DFT results

Measurements on ClK (Fm-3m) find a formation enthalpy of -436.75 kJ/mol (298.15 K). At the r2SCAN0 level, ClK shows a ΔHf of -2.26 eV/atom. Measurements on AlSb (F-43m) find a formation enthalpy of -50.2 kJ/mol, or -0.26 eV/atom. At the BEEF-vdW, with its ensemble's spread level, AlSb [F-43m] shows a ΔHf of -0.17 eV/atom. Experiment gives O3Sb2 (Fd-3m) a = 11.16 Å (D6_1 (cubic), diffraction). At the HSEsol level, O₃Sb₂ [Fd3̄m, no. 227] shows a cell length a of 11.101 angstrom. At the HSE06 level, Cr₂O₄Si [Fddd, no. 70] (remark: in its own antiferromagnetic order) shows a net magnetic moment μ of 0.00 μB per atom.